Calculated properties

* Nb3CN2 (Immm), (001) surface, 9.4 Å film: DFT (PBE) DOS near E$_F$ (about ±0.2 eV) 0.463 states/eV per atom
* ZnCuAl4O8 (F-43m): PBE+D3(BJ) magnetization M 0.1 μB/atom